compound	space group	case	method	remark	result
Nb₈Ru	I4/mmm, No. 139	-	PET-OMat-S (machine-learned potential)	-	volume per atom 17.8 A^3/atom
Co₅Ni₂Ga	Amm2, No. 38	-	r²SCAN	-	lattice parameter a 4.061 Å; lattice constant b 4.921 Å; unit-cell parameter c 8.791 Å
Ba₅Ag	P4/mmm, No. 123	-	PBEsol	-	bulk modulus K 11 GPa
HfFeIr₂Co₂Ga₂	P4̄m2, No. 115	-	PBEsol	-	volume per atom 13.3 A^3/atom
Ge₅Si₇	Pmm2, No. 25	-	SevenNet-0 (machine-learned potential)	-	bulk modulus K 75 GPa
MgAg₂Zn	Fm3̄m, No. 225	point defect Ga(Mg), substitution level 1/8	SOGGA	-	density of states within about 0.4 eV of the Fermi energy 0.265 states/eV per atom
Mg₂ScZn(1 0 0) slab	I4/mmm, No. 139	11.3 Å slab	SOGGA	-	WF 3.65 eV
MgVO₃	Cmcm, No. 63	-	r2SCAN+rVV10	-	calculated energy gap between occupied and unoccupied states 1.805 eV
SrRhCoAs₂(1 0 0) slab	I4̄m2, No. 119	5.9 Å slab	HSE12	doubtful: it includes the strain energy of another functional's geometry	surface energy 1.12 J/m²
V8SeS3	I4mm	-	r2SCAN+D3(BJ)	-	density of states within about 0.4 eV of the Fermi energy 0.701 states/eV per atom; energy relative to the composition-weighted average of V₂Se and V₂S in their P4/nmm forms 1.007 meV/atom
Tl2ZnSiTe4	I-42m	(100) surface, 4.2 Å film	HSE06	-	calculated Eg 1.23 eV
Ba3MgTaNbO9	P3m1	neutral O vacancy (next to 1 Mg and 1 Ta), 30-atom cell, from the pure elements	optPBE-vdW	doubtful: it includes the strain energy of another functional's geometry	defect formation energy 6.77 eV
Au5Cu4Ga2	C2/m	(100) surface, 8.5 Å film	PBEsol	-	surface energy 1.32 J/m²
CrRu₂(101̄0) slab	P6₃/mmc, No. 194	3.6 Å slab	PBEsol	-	WF 4.26 eV
Co₂PtPdSi₂	P4̄m2, No. 115	-	r²SCAN	-	lattice parameter a 3.863 Å; unit-cell parameter c 5.467 Å; crystal density 9.682 g cm⁻³; average distance from each atom to its closest neighbor 2.365 Å; mean nearest-neighbour (NN) distance of platinum for a coordination number of 4 2.363 Å
fcc Cu	-	point defect Cr(Cu), substitution level 1/27	LDA	doubtful: it includes the strain energy of another functional's geometry	substitutional energy 2.25 eV
Ba₃AgSb₂O₉	P3̄m1, No. 164	point defect Ag(Sb)×, cell size N_atoms = 45	r²SCAN	-	mean radial displacement of the defect's first coordination shell (positive outward) 0.166 Å; max. displacement of host atoms 0.204 Å
Cu14AlSn	Amm2	neutral Cu vacancy (site 7 of 7), 48-atom cell	PBEsol	-	density of states within about 0.4 eV of the Fermi energy 0.308 states/eV per atom
AlB2-type VB₂(101̄1) slab	P6/mmm, No. 191	3.9 Å slab	r²SCAN	-	surface energy 2.50 J/m²
O₂I	P2₁/c, No. 14	point defect Oᵢ×, O-rich limit, 24-atom supercell	LDA	doubtful: it includes the strain energy of another functional's geometry	defect formation energy 1.03 eV
Y4InSe3	I4/mmm	neutral In vacancy, 32-atom cell	PBEsol	-	density of states within about 0.4 eV of the Fermi energy 0.400 states/eV per atom
RuCuGa₂	P4/mmm, No. 123	-	WC	-	density of states within about 0.2 eV of the Fermi energy 0.308 states/eV per atom; avg. Fermi velocity vF 6.298 10⁵ m/s
Mg₅PdIn	P4/mmm, No. 123	point defect Ag(In), substitution level 1/4	r2SCAN+SOC	doubtful: it includes the strain energy of another functional's geometry	substitutional energy 0.41 eV
Mo₄S₃Se₃Te₂	Cm, No. 8	point defect V(S)× (site 3 of 3), 24-atom supercell, referenced to the pure elements	HSE06+D3(BJ)	doubtful: it includes the strain energy of another functional's geometry	defect formation energy 4.10 eV
AgSe₂O₅	P1̄, No. 2	-	TM	-	calculated max. energy gap near EF 1.599 eV; calculated energy gap between occupied and unoccupied states 0.000 eV
MgSnCoF6	P312	-	CHGNet 0.3.0 (machine-learned potential)	without LO-TO splitting	top zone-centre optical mode 372 cm^-1
LaPdSi	P213	Ba substituting for La, 25% Ba	optB88-vdW	doubtful: the average over energy may be far from the value at the Fermi level itself, and can even change the other way	density of states within about 0.4 eV of the Fermi energy 0.570 states/eV per atom
IrCuAl₆	P4/mmm, No. 123	point defect Mn(Cu), substitution level 1/4	r²SCAN	doubtful	M_tot per cell 2.628 Bohr magnetons
Cu₃BiSe₄(0 1 0) slab	Pmn2₁, No. 31	13.7 Å slab	HSE06	doubtful: it includes the strain energy of another functional's geometry	surface energy 0.27 J/m²
AuCu₃	P6₃/mmc, No. 194	point defect Co(Cu), substitution level 1/18	r²SCAN	-	lattice parameter a 5.282 Å; unit-cell parameter c 4.321 Å; mean dopant–neighbour distance over the 12 closest atoms 2.640 Å; relative change in volume per atom 0.167 %
MgCd₅Hg₂Te₈	Pm, No. 6	point defect V(Te)× (site 5 of 8), cell size N_atoms = 32	r2SCAN+SOC	-	density of states within about 0.4 eV of the Fermi energy 0.132 states/eV per atom
Ta3PdPt2	P4/mmm	-	PET-MAD-S 1.6 (machine-learned potential)	-	G_VRH 102.1 GPa; Hill Young's modulus EH 266.1 GPa; stiffness matrix element C11 411.4 GPa; stiffness matrix element C12 96.64 GPa; stiffness matrix element C13 157.9 GPa; stiffness matrix element C33 384.2 GPa